{"compound": "trigonal intermetallic Sc2Au3In", "space_group": "P-3m1", "system": "(10-10) surface plane, film 4.1 angstroms in thickness", "method": "GGA-PBEsol", "density of states within about 0.2 eV of the Fermi energy [states/eV per atom]": 0.960}
{"compound": "MoRh4Pt4", "space_group": "I4/mmm", "system": "(100) surface, 4.1 Å film", "method": "r²SCAN", "density of states within about 0.2 eV of the Fermi energy [states/eV per atom]": 1.750}
{"compound": "titanium trialuminide", "system": "(111) slab, approx. thickness 9 Å, Pt instead of the outermost Al", "method": "LDA", "density of states within about 0.2 eV of the Fermi energy [states/eV per atom]": 0.709}
{"compound": "monoclinic GeSeTe", "space_group": "C2/m", "method": "vdW-DF3-opt2", "density of states within about 0.2 eV of the Fermi energy [states/eV per atom]": 0.435}
{"compound": "cubic intermetallic VCrFe2", "space_group": "F-43m", "system": "(110) surface plane, film 6.0 angstroms in thickness", "method": "GGA-PBEsol", "remark": "doubtful", "density of states within about 0.2 eV of the Fermi energy [states/eV per atom]": 1.041, "near-EF spin polarization [%]": 0.62, "largest on-site spin moment [Bohr magnetons]": 1.996}
{"compound": "Mo4C3", "space_group": "R3m", "system": "(11-20) surface, 6.0 Å film", "method": "GGA-PBEsol", "density of states within about 0.2 eV of the Fermi energy [states/eV per atom]": 0.627}
{"compound": "hexagonal AsBaGe", "space_group": "P-6m2", "system": "(11-20) surface plane, film 18.3 angstroms in thickness", "method": "r²SCAN-L", "density of states within about 0.2 eV of the Fermi energy [states/eV per atom]": 0.262}
{"compound": "hexagonal aluminum diboride", "space_group": "P6/mmm", "system": "(10-11) surface plane, film 18.3 angstroms in thickness", "method": "SCAN+rVV10", "density of states within about 0.2 eV of the Fermi energy [states/eV per atom]": 0.097}
{"compound": "MgRh2Bi4", "space_group": "R-3m", "system": "(10-11) surface, 3.9 Å film", "method": "r²SCAN", "density of states within about 0.2 eV of the Fermi energy [states/eV per atom]": 0.799}
{"compound": "rhombohedral ScMoO2 (scandium molybdenum oxide)", "space_group": "R-3m", "system": "(11-20) surface plane, film 4.5 angstroms in thickness", "method": "GGA-PBEsol", "remark": "doubtful: a missing or small moment may come from starting with too little spin, or none", "density of states within about 0.2 eV of the Fermi energy [states/eV per atom]": 0.595}
{"compound": "cubic Ni2CuSb (nickel copper antimonide)", "space_group": "Fm-3m", "system": "(110) surface plane, film 6.3 angstroms in thickness", "method": "HSE12s+SOC", "density of states within about 0.2 eV of the Fermi energy [states/eV per atom]": 0.299}
{"compound": "trigonal intermetallic MnFePdNi", "space_group": "P3m1", "method": "GGA-PBEsol", "remark": "doubtful", "density of states within about 0.2 eV of the Fermi energy [states/eV per atom]": 1.068, "average vF [10⁵ m/s]": 2.943, "near-EF spin polarization [%]": 0.81, "largest on-site spin moment [Bohr magnetons]": 1.573}